Computed values

rVV10 gives a sheet of InGa5Se5S (space group Cm) (2 layers) a cleaving energy of 0.34 J m-2.
r2SCAN+D3(BJ) predicts that a freestanding sheet of rhombohedral SbAt3 (space group R-3, #148) (3L) has a cleaving energy of 0.23 J m-2.
HSE06+D3 gives a sheet of YFBr2 (space group P63/mmc) (2 layers) a cleaving energy of 0.16 J m-2.
LDA predicts that a freestanding sheet of 1T-CrTe2 (space group P-3m1, #164) (3L) has a cleaving energy of 0.46 J m-2.
rVV10 gives a sheet of Hf2ZrSnS8 (space group C2/m) (2 layers) a cleaving energy of 0.38 J m-2.
HSE06+D3 predicts that a freestanding sheet of rhombohedral SiP (space group R-3m, #166) (3L) has a cleaving energy of 0.23 J m-2.
r2SCAN+D3(BJ) predicts that a sheet of La2GeI2 (space group P-3m1) (3 layers) has a cleaving energy of 0.21 J m-2.
r2SCAN+D3(BJ) predicts that a sheet of ZrV2SnSe8 (space group C2) (2 layers) has a cleaving energy of 0.35 J m-2.
HSE06+D3 predicts that a freestanding sheet of monoclinic IrPS3Se (space group C2/m, #12) (2L) has a cleaving energy of 0.26 J m-2.
rVV10 gives a freestanding sheet of monoclinic NbCrS5 (space group P21/m, #11) (1 monolayer) a cleaving energy of 0.51 J m-2.
r2SCAN+rVV10 gives a freestanding sheet of trigonal SnZnSSe (space group P3m1, #156) (3L) a cleaving energy of 0.34 J m-2.
r2SCAN+rVV10 gives a freestanding sheet of rhombohedral V3CrSe8 (space group R-3m, #166) (1 monolayer) a cleaving energy of 0.34 J m-2.